Simulation summary

rev-vdW-DF2 predicts that the reaction Zr(CH3NCH2)* → Zr* + CH3NCH2* on Al-terminated D023-ZrAl3(110) (remark: this method puts whole depositions too far uphill) has a reaction energy (each species adsorbed separately) of 0.71 eV. RPBE//r2SCAN+rVV10 gives the etch step (*C)2(*CF)CF + F(g) → (*C)(*CF)CF2 + *C• (F• breaking the C-C back bond) on C(100)-(2×1):F diamond, singly F-terminated dimer atoms (1.01 nm² surface cell) (remark: not checked against measurements) an adsorption energy before reaction (negative if bound) of 0.01 eV and a reaction energy (from the separated reactants to the product) of 2.40 eV. DFT-PBEsol gives polar orthorhombic (Pca21) HfO2 with La on 3.12% of the cation sites and V on 3.12% of the cation sites (stress-free, one quasi-random Hf30LaVO64 cell, single domain, axis 1 the long one and 3 along the polarization as counted from fluorite) (remark: not checked against measurements) a piezoelectric constant e33 of -1.73 C/m², a piezoelectric constant e31 of -2.66 C/m², a piezoelectric constant e32 of -1.81 C/m², a piezoelectric constant e15 of -0.42 C/m² and a piezoelectric constant e24 of 0.67 C/m². DFT-r2SCAN gives an O vacancy near the interface of SiO2 on Si3N4 (model 2) (4.2 Å into the amorphous SiO2 from interface 1, at a site bonded to 2 Si) (remark: one site in one model; one charge is only metastable; the same calculation in HSE06 missed its lab check) a transition level above valence band of amorphous Si3N4 (+2/0) of -1.13 eV and a transition level above valence band of amorphous Si3N4 (+1/0) of -2.78 eV. harmonic transition-state theory on RPBE//rev-vdW-DF2 gives *Al(C₂H₅)₃ decomposition to *Al(C₂H₅)₂ + *C₂H₅ over the Al-terminated (110) facet of Al₃Ti already covered by 17.9 Ti adatoms per nm² (surface cell area 1.4 nm²) (remark: the program warned about an electronic state; an adsorbed state may be short-lived; it may split as it lands; no saddle, and the path may rise further; may be too fast, as any rise to the separated fragments isn't counted) a log10 of the forward rate constant in s⁻¹ (200 °C) of 12.7, a log10 of the forward rate constant in s⁻¹ (300 °C) of 12.7 and a log10 of the forward rate constant in s⁻¹ (400 °C) of 12.7. DFT-PBEsol predicts that cleavage through a sheet of interstitial He in the (0001) plane of Co (P63/mmc) (4.78 He per nm² or 1 per 4 primitive cells of the plane, neutral cell, cut between atomic planes 1.98 Å apart) has a rigid separation energy (at a rigid opening of 0.25 Å) of 0.302 J/m², a rigid separation energy (at a rigid opening of 0.45 Å) of 0.752 J/m², a rigid separation energy (at a rigid opening of 0.52 Å) of 0.924 J/m², a rigid separation energy (at a rigid opening of 0.65 Å) of 1.240 J/m², a rigid separation energy (at a rigid opening of 0.9 Å) of 1.801 J/m² and a rigid separation energy (at a rigid opening of 1.4 Å) of 2.634 J/m². r2SCAN+rVV10 gives the reaction C3H8(g) → CH(CH3)2* + H* (dissociative adsorption; CH(CH3)2 goes to the In atom and H to the N atom) at two top atoms that face each other across a trough (bare In and bare N) on bare InN(101̄0) surface (1.61 nm² surface cell) a length of the new C-In bond in the product of 2.21 Å and a length of the new H-N bond in the product of 1.02 Å. DD-PBE0 on HSE06 geometries predicts that the bismuth-phosphorus pair (Bi(Ge)–P(Ge)) in α-Ge (at the measured lattice, charge +1, spin 1/2, about Cs symmetry, nucleus: Ge with 4 Ge at 2.44 to 2.45 Å, 8.35 Å from the atom with the most spin, mean of 2 alike) (remark: this charge is never the stable one; the isotropic part lacks core polarization) has an isotropic ⁷³Ge hyperfine coupling a of -17.1 MHz and an axial ⁷³Ge hyperfine coupling b (A∥ = a + 2b) of -0.63 MHz. PW6B95-D3(BJ)//ωB97X-D3(BJ) predicts that the gas-phase oxidative addition RhCl(PF3) + PH3 → RhH(PH2)Cl(PF3) (remark: the same calculation in ωB97M-V missed its lab check on activation energies) has an activation enthalpy at 298 K (from separated reactants, triplet path) of -21.0 kJ/mol. PW6B95-D3(BJ)//ωB97X-D3(BJ) gives the pre-reaction complex of the gas-phase protolysis Ti(CH₃)Cl₃ + H₂O₂ → Ti(OOH)Cl₃ + CH₄ (singlet state) (remark: not checked against measurements) an enthalpy at 298 K relative to the separated reactants of -36.6 kJ/mol. PBEsol on HSE06 geometries predicts that the aluminum-zirconium pair (Al(Hf)–Zr(Hf)) in monoclinic HfO₂ (q = 0, S = 1/2, approximately C1 symmetry) (remark: a lower, rearranged state exists) has a net spin on all the Al atoms of -0.01 electrons, a net spin on all the Hf atoms of -0.03 electrons, a net spin on all the O atoms of 1.04 electrons and a net spin on all the Zr atoms of 0.00 electrons. r2SCAN+rVV10//rev-vdW-DF2 predicts that HCO adsorbed on a (111) iridium surface already carrying 1.9 acetylacetonate groups per square nanometer (1.61 nm² cell, acac: acetylacetonate) (remark: the same calculation in rev-vdW-DF2 missed its lab check on clean surfaces) has a formation energy (against CH4(g), H2O(g) and H2(g)) of 1.21 eV. transition-state theory with Eckart tunneling on PW6B95-D3(BJ)//ωB97X-D3(BJ) predicts that the gas-phase insertion Ti(N(CH3)2)2Cl2 + SiF2 → Ti(N(CH3)2)2(SiClF2)Cl (remark: the same calculation in ωB97M-V missed its lab check on rates; a lower saddle may exist; overstated, as the saddle lies below the reactants; may be far slower at low pressure) has a log10 of the rate constant in cm³ molecule⁻¹ s⁻¹ (100 °C, high-pressure limit) of -11.7, a log10 of the rate constant in cm³ molecule⁻¹ s⁻¹ (200 °C, high-pressure limit) of -12.5, a log10 of the rate constant in cm³ molecule⁻¹ s⁻¹ (300 °C, high-pressure limit) of -13.0 and a log10 of the rate constant in cm³ molecule⁻¹ s⁻¹ (400 °C, high-pressure limit) of -13.3. harmonic transition-state theory on rev-vdW-DF2 predicts that the surface step SiH₃CH₃(ads) → CH₃(ads) + SiH₃(ads) on Ni/Si-terminated NiSi(111) with a preadsorbed CH₂CHCH₂ coverage of 1.7 nm⁻² (surface cell area 1.16 nm²) (remark: this method missed its lab check on clean surfaces' barriers) has a log10 of the forward rate constant in s⁻¹ (200 °C) of 1.4, a log10 of the forward rate constant in s⁻¹ (300 °C) of 2.9, a log10 of the forward rate constant in s⁻¹ (400 °C) of 3.9, a log10 of the backward rate constant in s⁻¹ (300 °C, per site at unit coverages) of -6.9 and a log10 of the reaction probability per collision from the gas (300 °C, if the layer doesn't block it) of -8.9. HSE06 on r2SCAN+rVV10 geometries gives antipolar orthorhombic (Pbca) HfO2 with Y on 12.5% of the cation sites and compensating vacancies on 3.12% of the O sites, with the dopants clustered on neighbouring sites (Hf₂₈Y₄O₆₂ supercell, cell shape and volume relaxed to zero stress) (remark: not checked against measurements) an energy relative to the polar Pca21 phase of -12.0 meV per formula unit. r2SCAN molecular dynamics gives the recoil ejection of SiBr from the surface of Br-modified Si(100) (6.8 Br atoms/nm² added to the clean p(2×2) buckled-dimer surface) (1.18 nm² cell, 0 K, one simulation of a 16.57 eV kick along the outward normal to the whole SiBr unit, which is anchored by 3 Si-Si bonds and whose Si sits 2.10 Å below the top atom) a kinetic energy of the SiBr along the normal (at 9.59 fs) of 15.62 eV, a kinetic energy of the SiBr along the normal (at 19.66 fs) of 13.50 eV, a kinetic energy of the SiBr along the normal (at 30.09 fs) of 11.24 eV, a kinetic energy of the SiBr along the normal (at 42.84 fs) of 9.84 eV, a kinetic energy of the SiBr along the normal (at 54.34 fs) of 9.00 eV and a kinetic energy of the SiBr along the normal (at 66.46 fs) of 8.18 eV. B3LYP-D4/C-PCM gives the intermediate in the aqueous cleavage of the Si-N bond of Si(OH)3-NHSi(OH)3 (a cluster model of silicon nitride) by HF with HCl (3 further explicit waters, etchant at 1 mol/L, its parts already together, associative path; at this point: adduct) a Si-N distance (bond to the leaving group) of 1.971 Å, a Si-F distance (new bond) of 1.704 Å and an angle between the new bond and the bond to the leaving group of 180 degrees. r2SCAN with semicore states gives a Ga atom (bonded to 4 O at 1.83 to 1.91 Å) (the lower in coupling of 2 such) in amorphous In-Ga-Zn oxide (In:Ga:Zn = 2:3:1) (defect-free, quenched sample 5) (remark: such values missed their lab check; a learned potential made the glass) a quadrupole coupling C_Q of ⁷¹Ga of -18.3 MHz. DFT-r2SCAN predicts that an In atom (bonded to 5 O; 2.62 Å from the defect) at interstitial H (charge -1; as H on metal; nearest metals In at 1.8 Å, In at 2.6 Å, In at 2.9 Å, In at 3.0 Å and In at 3.1 Å) in non-crystalline In–Ga–Zn oxide with [In]:[Ga]:[Zn] = 10:1:1 (remark: not checked against measurements; a learned potential made the glass; the structure isn't a minimum in HSE06; usually not the lowest form at this charge; without the cell's charged background, about 0.2 eV higher per unit of positive charge; with the core hole its sign may differ) has an initial-state In 1s binding-energy shift (relative to its element's mean in the defect-free film) of -0.15 eV and an initial-state In 1s binding-energy shift (relative to the same atom without the defect) of 0.15 eV. LAK on r2SCAN geometries gives an O atom (bonded to 2 In, 1 Ga and 1 Zn; 2.82 Å from the defect) at an O vacancy with one H 2.7 Å away (charge -1; as H on metal; the missing O was bonded to 1 In and 2 Zn; the metals nearest to the vacant site are Zn at 1.2 Å, Zn at 1.8 Å, In at 2.3 Å, Ga at 2.9 Å and Ga at 2.9 Å) in InGaZnO₄ in the amorphous phase (remark: such values missed their lab check; a learned potential made the glass; metals trap two of the electrons, and in HSE06 such forms are almost never as stable as charge +1) a quadrupole coupling C_Q of ¹⁷O of -1.70 MHz. RPBE on r2SCAN geometries gives In substituting for Pd in amorphous Pd₈₀Si₂₀ (sample mean, one value per site) (remark: the same calculation in r2SCAN missed its lab check; a learned potential made the glass; some hops end in hardly any well; only 2 sites gave a value; sites were chosen for an easy hop of the host's atom) an activation energy of the vacancy hop relative to Pd's own (barrier difference less binding) of -0.39 eV. optB88-vdW//rev-vdW-DF2 predicts that the reaction Al(Me-amd)Cl2* → Al(Me-amd)Cl* + Cl* on Al-terminated Ni2Al3(10-11) (Me-amd: N,N'-dimethylacetamidinate) (remark: the same calculation in rev-vdW-DF2 missed its lab check; the barrier may be far too high, as the path may not begin at the reactant's lowest pose) has an activation barrier from the adsorbed reactant of 0.57 eV and an energy of the transition state relative to the gas-phase reactant of -2.28 eV. HISS gives the fluorine-hydrogen pair (F(O)–Hᵢ) in HfZrO₄ (Pc) (O site, CN = 1 Hf + 2 Zr, ⟨d⟩ = 2.11 Å, M = 1 μB (q = +1) and 0 μB (q = 0), metastable geometry for q = +1) (remark: one charge is never the lowest (negative U); the host also self-traps holes; such values missed their lab check) a vertical emission energy if radiative (hole capture at charge 0) of 0.72 eV and a vertical photoionization energy (hole release from charge +1) of 4.61 eV. rev-vdW-DF2 predicts that the reaction Rh(CH2CHCHCH)(Cp)* → Rh(Cp)* + CH2CHCHCH* on Rh(100) (remark: this method missed its lab check; an adsorbate's ring lies on the surface, and has nearly left its metal; the barrier may be too low, as DFT didn't follow the whole path) has an activation barrier from the adsorbed reactant of 0.93 eV. r2SCAN ΔSCF on r2SCAN+rVV10 geometries gives an O atom (in C7H9MgO3; bonded to C and O; one of 2 alike) of the adsorbed product of the step O-Mg(EtCp)* + O3 → O-Mg(EtCpO3)* (earlier: Mg(EtCp)2 binds at O-H and loses EtCp as EtCpH) on α-cristobalite SiO₂(101) slab with single (Q3) silanols at a coverage of 4.9 nm⁻² (surface coverage 0.61 nm⁻²) (remark: not checked against measurements; the product may have lower forms) an initial-state part of the O 1s shift (relative to O bonded to O in gaseous O3) of -2.06 eV. HSE06 on r2SCAN+rVV10 geometries gives (Zn, Hf) co-doped layered hexagonal AlN with 8.33% Zn and 8.33% Hf on the cation sites, layers held flat (film constrained in plane to the (0001) net of the wurtzite phase, equibiaxial strain +2%, alloy modeled by one Al₄₀Zn₄Hf₄N₄₈ SQS) (remark: this method missed its lab check) a theoretical band gap (counting any defect levels) of 3.33 eV. DFT (LDA) gives (Ca, Ge) co-doped layered hexagonal AlN with 25% Ca and 25% Ge on the cation sites, layers held flat (zero pressure, one Al₂₄Ca₁₂Ge₁₂N₄₈ SQS) (remark: not checked against measurements) an energy relative to the wurtzite phase of 245.2 meV per formula unit. DFT-HSE06 gives interstitial-type H defect near the boundary of non-crystalline Al₂O₃ on non-crystalline SiO₂ (depth of 0.7 Å in amorphous SiO₂ from interface 1, 1 O neighbor(s) in charge state +1, 2 Al neighbor(s) in charge state -1, EF = E_VBM of a-Al₂O₃, referenced to molecular H₂) (remark: one site in one model; its depth differs with its charge; not checked against measurements) a formation energy (charge -1) of 4.36 eV. r2SCAN with semicore states predicts that an O atom (bonded to 1 Ga and 2 Zn at 1.82 to 1.94 Å) in non-crystalline In–Ga–Zn oxide with [In]:[Ga]:[Zn] = 5:1:6 (defect-free quenched configuration #6) (remark: such values missed their lab check; a learned potential made the glass) has a quadrupole coupling C_Q of ¹⁷O of 3.07 MHz. LC-ωPBE-D3(BJ)/SMD//B3LYP-D4 gives the aqueous oxidation of the Si-Si bond of Si(NH2)3-SiH3 (a cluster model of silicon-rich nitride) by peracetic acid (3 additional explicit water molecules, 1 M etchant, stepwise oxidation) (remark: this method missed its lab check) a Gibbs energy barrier at 25 °C (largest rise from the reactants or any minimum reached first) of 37.4 kJ/mol and a log10 of the Eyring rate per bond in s⁻¹ (25 °C, 1 mol/L of etchant) of 6.2. rev-vdW-DF2 predicts that cyclo[CH(SiCl₂)CHCHCHCH]* on Si/Ti-terminated Ti₅Si₃(0001) (remark: the program warned about an electronic state; some starts fell apart, so it may be short-lived) has a Si-C bond length within the adsorbate of 1.94 Å and a longest C-C bond length within the adsorbate of 1.56 Å. PBEsol on HSE06 geometries gives the carbon-vacancy pair (C(As)–V(As)) in zinc-blende GaAs (F4̄3m) (charge -1, spin 1/2, about C1 symmetry, nucleus: Ga with 4 As at 2.45 to 2.48 Å, 4.09 Å from the atom with the most spin) (remark: this charge is never the stable one; the isotropic part lacks core polarization) an isotropic ⁶⁹Ga hyperfine coupling a of 174 MHz and an axial ⁶⁹Ga hyperfine coupling b (A∥ = a + 2b) of 4.95 MHz.